{"compound": "4H-silicon carbide", "system": "(F_C–Ga_Si) defect complex, 4H polytype, charge +2, C1 symmetry, atom: the defect's F, with 2 Si as neighbours", "method": "HSE06 at r²SCAN's lattice", "highest local vibrational mode (LVM) frequency with only this atom allowed to move [cm⁻¹]": 299}
{"compound": "BaCu₂Ga", "space_group": "No. 166", "system": "r2SCAN-optimized geometry", "method": "HSE06 hybrid DFT", "average carrier speed at the Fermi level [×10⁵ m/s]": 9.08}
{"compound": "tmm adsorbed on Ru/Si-terminated CsCl-type RuSi(110)", "system": "tmm: trimethylenemethane", "method": "r²SCAN+rVV10//rev-vdW-DF2", "remark": "the same calculation in rev-vdW-DF2 missed its lab check", "formation energy referenced to gas-phase CH₄ and H₂ [eV]": 3.92}
{"compound": "step in which adsorbed AlH(CH₃)₂Cl and adsorbed ScCl₂ react to give adsorbed AlH(CH₃)Cl and adsorbed Sc(CH₃)Cl₂ on Al/Sc-terminated Al₃Sc(111)", "method": "RPBE//rev-vdW-DF2", "remark": "the saddle is only one stage's, and another may be higher; the barrier may be too low, as DFT didn't follow the whole path; DFT didn't follow the whole path", "activation barrier with respect to the separately adsorbed reactants [eV]": 0.63}
{"compound": "OH- and H-passivated Si(100)-2×1 (one of each per dimer, OH lining one side of the row and H the other)", "system": "O atom (in Cl2MoO2; bonded to Mo) of reacted MoO2Cl2 (inserted into a surface Si-Si bond), adsorbed at an areal density of 0.85/nm²", "method": "r²SCAN on r²SCAN+rVV10 geometries", "remark": "other products may be lower; less sure, as electrons probably drifted into a level that the hole pulls down", "net Bader charge of the core-ionized oxygen atom, core-hole charge included [e]": -0.51, "adsorbate Bader electron gain in the core-hole state (overstates charge transfer)": 0.65}
{"compound": "SiOCH, modeled as methylated amorphous SiO₂ with 2.8 Si-CH₃ and 1.4 OH per nm²", "system": "reaction OH* + BuSH → SBu* + H2O (BuSH = butanethiol), 1.45 nm² supercell, gas pressure 10 Pa", "method": "transition-state theory on optB88-vdW//r²SCAN+rVV10", "remark": "r2SCAN+rVV10 missed its lab check on sticking probabilities; one patch of a glass that a learned potential made; the slab may have a lower form; with estimated vibrations", "log10 of the net rate per site in s⁻¹ at 150 °C, ignoring competing reactions": -11.5, "log10 of the net rate per site in s⁻¹ at 250 °C, ignoring competing reactions": -9.5, "log10 of the net rate per site in s⁻¹ at 350 °C, ignoring competing reactions": -8.2, "log10 of the net rate per site in s⁻¹ at 450 °C, ignoring competing reactions": -7.2}
{"compound": "wurtzite aluminum nitride", "space_group": "No. 186", "system": "point defect Ga_Al, uncharged", "method": "HSE06 (partly with r²SCAN force constants) + T-matrix", "remark": "not checked against measurements", "phonon-scattering resonance frequency f_res [THz]": 5.5}
{"compound": "indium gallium zinc oxide", "space_group": "No. 160", "system": "point defect As_Ga, modeled as ordered, uncharged defect", "method": "HSE06 hybrid DFT", "As-O bond length (2 nearest O atoms) [Å]": 1.90, "k_stretch(As–O) for the 2 nearest O atoms [eV/Å²]": 8.1, "As–O distance (3rd nearest O atom) [Å]": 2.01, "As–O stretching force constant for the 3rd nearest O atom [eV/Å²]": 1.3, "distance between As and its 4th closest O neighbour [Å]": 2.07, "bond-stretching force constant k between As and its 4th closest O atom [eV/Å²]": -0.6}
{"compound": "Al(CH₃)Cl₂ adsorbed on the Al/Ni-terminated NiAl(110) surface", "method": "RPBE//rev-vdW-DF2", "remark": "the same calculation in rev-vdW-DF2 missed its lab check on binding energies", "harmonic ΔG_ads at 200 °C, 10 Pa [eV]": 0.68, "harmonic ΔG_ads at 300 °C, 10 Pa [eV]": 0.94, "harmonic ΔG_ads at 400 °C, 10 Pa [eV]": 1.20}
{"compound": "surface reaction Mo(NH₃)I(ads) → Mo(NH₃)(ads) + I(ads) on the Mo/N-terminated (001) plane of β-Mo₂N", "method": "harmonic transition-state theory on r²SCAN+rVV10//rev-vdW-DF2", "remark": "the same calculation in rev-vdW-DF2 missed its lab check on barriers", "log10 of the forward rate constant in s⁻¹ at 200 °C": 11.9, "log10 of the forward rate constant in s⁻¹ at 300 °C": 11.9, "log10 of the forward rate constant in s⁻¹ at 400 °C": 11.9, "base-10 logarithm of the per-site reverse rate constant in s⁻¹ at 300 °C and unit coverages": 10.4}
{"compound": "C54-titanium disilicide", "system": "Ti-vacancy-assisted migration of Ti-site Ru, path: the lowest for long-range travel along one line", "method": "DFT (PBEsol)", "remark": "a rival form or path lies close; not checked against measurements", "energy barrier to migration with the cell volume changed hydrostatically by -1.5% [eV]": 4.386, "energy barrier to migration with the cell volume changed hydrostatically by +1.5% [eV]": 4.143, "migration barrier Em (ε_biaxial = -2%, (001) plane) [eV]": 4.467, "migration barrier Em (ε_biaxial = +2%, (001) plane) [eV]": 3.968, "migration energy at -1% strain under uniaxial stress along [100] [eV]": 4.320, "migration energy at +1% strain under uniaxial stress along [100] [eV]": 4.198}
{"compound": "wurtzite Al0.75Sc0.25N with Mg on 2.08% of the cation sites and O on 2.08% of the anion sites", "system": "stress-free, one quasi-random Al35Sc12MgN47O cell", "method": "r²SCAN+rVV10", "CN_eff(N)": 3.8, "mean bond length around N [Å]": 1.931, "CN_eff(O)": 3.6, "mean bond length around O [Å]": 1.966}
{"compound": "reaction AlCpCl* → Al(Cp)* + Cl* on Al/Ir-terminated IrAl(110)", "method": "rev-vdW-DF2", "Al-Cl bond length in the transition state (breaking bond) [Å]": 2.77, "imaginary frequency of the transition state (magnitude, rigid slab) [cm⁻¹]": 64, "q_Bader(ads) at the TS [e]": 0.45, "ΔZPE‡ (forward) [eV]": 0.01}
{"compound": "gas-phase reaction TeCl(NHtBu) → TeCl + NHtBu", "method": "r²SCAN-D4//PBE0-D3(BJ)", "remark": "not checked against measurements; spin-orbit coupling is treated only roughly", "bond strength as the dissociation enthalpy at T = 298 K [kJ mol⁻¹]": 206.2}
{"compound": "an isolated pair of neutral Cr and Pd atoms", "system": "lowest electronic state found, relative to the separate atoms", "method": "scalar-relativistic r²SCAN", "remark": "not checked against measurements", "interaction potential at an internuclear distance of 1.2 Å [eV]": 43.49, "interaction potential at an internuclear distance of 1.3 Å [eV]": 26.65, "interaction potential at an internuclear distance of 1.4 Å [eV]": 16.37, "interaction potential at an internuclear distance of 1.5 Å [eV]": 9.558, "interaction potential at an internuclear distance of 1.6 Å [eV]": 5.065, "interaction potential at an internuclear distance of 1.8 Å [eV]": 0.526}
{"compound": "gas-phase dissociative ionization e⁻ + Sn(NEtMe)2 → Sn(NEtMe)⁺ + NEtMe + 2 e⁻", "method": "r²SCAN-D4//ωB97X-D3(BJ)", "remark": "not checked against measurements", "thermochemical threshold at 0 K [eV]": 8.51}